## platinum dioxide [Fd-3m]
r2SCAN results
E<sub>f</sub>: -0.55 eV atom⁻¹
observed: PtO2 (phase not stated): formation enthalpy -134 kJ/mol (298 K)

## magnesium mercury arsenide (Mg<sub>11</sub>HgAs<sub>8</sub>) [C2]
r2SCAN+rVV10 results
E<sub>f</sub>: -0.69 eV atom⁻¹

## Bi<sub>2</sub>HgSe<sub>2</sub>S<sub>2</sub> [R-3m]
r2SCAN+D4 results
E<sub>f</sub>: -0.35 eV atom⁻¹

## HgGeS [P2<sub>1</sub>/m]
r2SCAN+rVV10 results
E<sub>f</sub>: -0.12 eV atom⁻¹

## calcium bismuth sulfide (CaBi<sub>6</sub>S<sub>4</sub>) [P-3m1]
r2SCAN results
E<sub>f</sub>: -0.59 eV atom⁻¹

## rhombohedral phosphorus
r2SCAN+D4 results
E<sub>f</sub>: 0.05 eV atom⁻¹
observed: P (red): formation enthalpy -18.4 kJ/mol (298 K, relative to white P)

## potassium indium antimonide (K<sub>3</sub>InSb<sub>2</sub>) [Ibam]
r2SCAN+rVV10 results
E<sub>f</sub>: -0.57 eV atom⁻¹

## NaBiTeSe [R3m]
r2SCAN+rVV10 results
E<sub>f</sub>: -0.75 eV atom⁻¹

## MgNi intermetallic [Fd-3m]
r2SCAN results
E<sub>f</sub>: -0.14 eV atom⁻¹

## lutetium copper zinc phosphide (LuCu<sub>2</sub>Zn<sub>2</sub>P<sub>3</sub>) [R-3m]
r2SCAN results
E<sub>f</sub>: -0.59 eV atom⁻¹

## Ba4IrO6 [R-3c]
r2SCAN results
E<sub>f</sub>: -2.38 eV atom⁻¹

## BaMn<sub>2</sub>VO<sub>4</sub>(AsO<sub>4</sub>) [R3]
r2SCAN+U results
E<sub>f</sub>: -2.33 eV atom⁻¹

## BiHfSbO<sub>4</sub>S [P2<sub>1</sub>/c]
r2SCAN+rVV10 results
E<sub>f</sub>: -2.09 eV atom⁻¹

## potassium indium hafnium nitride (KInHf<sub>2</sub>N<sub>4</sub>) [R-3m]
HSE06 results
E<sub>f</sub>: -1.00 eV atom⁻¹

## protactinium tin nitride (Pa<sub>2</sub>SnN<sub>2</sub>) [I4/mmm]
r2SCAN results
E<sub>f</sub>: -1.55 eV atom⁻¹

## KTaSeS [P6<sub>3</sub>mc]
r2SCAN+rVV10 results
E<sub>f</sub>: -1.22 eV atom⁻¹

## Bi4Se2S [R-3m]
optB86b-vdW results
E<sub>f</sub>: -0.28 eV atom⁻¹

## Tl3FeS4 [C2]
r2SCAN results
E<sub>f</sub>: -0.39 eV atom⁻¹

## D019 Ti<sub>3</sub>Sn, NM calculation
r2SCAN results
E<sub>f</sub>: -0.32 eV atom⁻¹

## bismuth pyrotitanate [P3<sub>1</sub>]
r2SCANh results
E<sub>f</sub>: -2.41 eV atom⁻¹

## ThCu2P2 [P-3m1]
r2SCAN+rVV10 results
E<sub>f</sub>: -0.87 eV atom⁻¹

## niobium disulfide [R-3m]
rev-vdW-DF2 results
E<sub>f</sub>: -1.09 eV atom⁻¹
observed: NbS2 (phase not stated): formation enthalpy -356 kJ/mol, or -1.23 eV/atom (298.15 K)

## lanthanum ruthenium arsenide (LaRu<sub>2</sub>As<sub>2</sub>) [I4/mmm]
r2SCAN results
E<sub>f</sub>: -0.87 eV atom⁻¹

## CsCuPTeSe<sub>2</sub> [P2<sub>1</sub>/c]
r2SCAN results
E<sub>f</sub>: -0.57 eV atom⁻¹